| formula | symmetry | system | theory | remark | result |
|---|---|---|---|---|---|
| tetragonal Pd<sub>2</sub>Ti | I4/mmm | vanadium incorporated on the Pd sublattice, 1 out of 18 | HSE12 | - | DOS near E<sub>F</sub> (about ±0.4 eV) 0.343 states/eV per atom; spin polarization P close to the Fermi level 0.16 %; net spin magnetisation per cell 3.178 Bohr magnetons; maximum local spin moment 2.501 Bohr magnetons |
| monoclinic Ge<sub>2</sub>HfSi<sub>6</sub>Ti<sub>3</sub> | C2 | - | DFT-r2SCAN | - | DOS near E<sub>F</sub> (about ±0.4 eV) 0.329 states/eV per atom |
| orthorhombic AuPSr | Pmmm | point defect Vac<sub>Sr</sub>[0] (next to 4 Au and 8 P), 24-atom supercell | WC | - | DOS near E<sub>F</sub> (about ±0.4 eV) 0.318 states/eV per atom |
| rhombohedral AlPt<sub>6</sub>Zn<sub>8</sub> | R-3 | point defect H<sub>i</sub>[0], 30-atom supercell | r²SCAN+SOC | - | DOS near E<sub>F</sub> (about ±0.4 eV) 0.357 states/eV per atom |
| orthorhombic NbSn | Cmcm | - | MS-PBEl | - | DOS near E<sub>F</sub> (about ±0.4 eV) 0.553 states/eV per atom |
| tetragonal Co<sub>3</sub>Ga<sub>2</sub>Zn | P4/mmm | - | DFT (LDA) | - | DOS near E<sub>F</sub> (about ±0.4 eV) 0.598 states/eV per atom |
| Pt2AgS4 | I41/amd | Te substituting for S, 1 in 16 | r²SCAN+rVV10+SOC | - | DOS near E<sub>F</sub> (about ±0.4 eV) 0.500 states/eV per atom |
| rhombohedral Bi<sub>4</sub>La<sub>8</sub>SbTe<sub>3</sub> | R-3m | point defect Vac<sub>Bi</sub>[0] (site 2 of 2), 32-atom supercell | DFT-PBEsol | - | DOS near E<sub>F</sub> (about ±0.4 eV) 0.555 states/eV per atom |
| CaMgIn | I4/mmm | - | DFT-HSE06 | - | DOS near E<sub>F</sub> (about ±0.4 eV) 0.492 states/eV per atom |
| rhombohedral AlPt<sub>2</sub>Y | R-3m | point defect Vac<sub>Pt</sub>[0], 32-atom supercell | DFT-r2SCAN | - | DOS near E<sub>F</sub> (about ±0.4 eV) 0.458 states/eV per atom |
| LaY5SbAs5 | P1 | - | MS-PBEl | - | DOS near E<sub>F</sub> (about ±0.4 eV) 0.120 states/eV per atom |
| tetragonal Br<sub>5</sub>ClCs<sub>2</sub>W | I4mm | point defect Rb<sub>Cs</sub>, 1 out of 8 | optB88-vdW | - | DOS near E<sub>F</sub> (about ±0.4 eV) 0.846 states/eV per atom |
| monoclinic NbO<sub>8</sub>V<sub>3</sub> | C2/m | - | DFT-PBEsol | - | DOS near E<sub>F</sub> (about ±0.4 eV) 0.502 states/eV per atom; spin polarization P close to the Fermi level 10.70 %; maximum local spin moment 1.580 Bohr magnetons |
| VPd12 | Im-3 | Au substituting for Pd, 1 in 24 | DFT-PBEsol | - | DOS near E<sub>F</sub> (about ±0.4 eV) 1.207 states/eV per atom |
| tetragonal GaLa<sub>3</sub>Zn<sub>2</sub> | P4/mmm | point defect Ag<sub>Zn</sub>, 1 out of 8 | DFT-HSE06 | - | DOS near E<sub>F</sub> (about ±0.4 eV) 0.736 states/eV per atom |
| tetragonal In<sub>5</sub>Rh<sub>2</sub>Zn | P4<sub>2</sub>/m | point defect In<sub>Zn</sub>[0], 32-atom supercell | BEEF-vdW | - | DOS near E<sub>F</sub> (about ±0.4 eV) 0.335 states/eV per atom |
| orthorhombic AlGe<sub>3</sub>W<sub>2</sub> | Amm2 | - | TM | - | DOS near E<sub>F</sub> (about ±0.4 eV) 0.327 states/eV per atom |
| monoclinic AgAl<sub>3</sub>Ti<sub>2</sub> | C2/m | point defect Au<sub>Ag</sub>, 1 out of 6 | DFT-PBEsol | - | DOS near E<sub>F</sub> (about ±0.4 eV) 0.522 states/eV per atom |
| delta-hafnium nitride | - | point defect Mn<sub>Hf</sub>, dopant: Mn, 12.5% | DFT-r2SCAN | doubtful: the run may have ended in a false, metastable or unconverged electronic or spin state | DOS near E<sub>F</sub> (about ±0.4 eV) 0.406 states/eV per atom; spin polarization P close to the Fermi level 19.69 %; net spin magnetisation per cell 0.878 Bohr magnetons; maximum local spin moment 1.215 Bohr magnetons |
| rhombohedral NiRhSb<sub>2</sub>Ti<sub>2</sub> | R3m | - | r²SCAN+rVV10 | - | DOS near E<sub>F</sub> (about ±0.4 eV) 0.832 states/eV per atom |
| SnGe13C2 | Cm | neutral C vacancy (site 1 of 2), 48-atom cell | DFT-r2SCAN | - | DOS near E<sub>F</sub> (about ±0.4 eV) 0.152 states/eV per atom |
| hexagonal AlC<sub>2</sub>MgV<sub>4</sub> | P-6m2 | - | DFT-PBEsol | - | DOS near E<sub>F</sub> (about ±0.4 eV) 0.625 states/eV per atom |
| cubic AgCu<sub>4</sub>In | F-43m | point defect Vac<sub>Cu</sub>[0], 24-atom supercell | TASK | - | DOS near E<sub>F</sub> (about ±0.4 eV) 0.303 states/eV per atom |
| cubic Ni<sub>4</sub>RhTa | F-43m | point defect Vac<sub>Ni</sub>[0], 24-atom supercell | DFT (LDA) | - | DOS near E<sub>F</sub> (about ±0.4 eV) 1.257 states/eV per atom |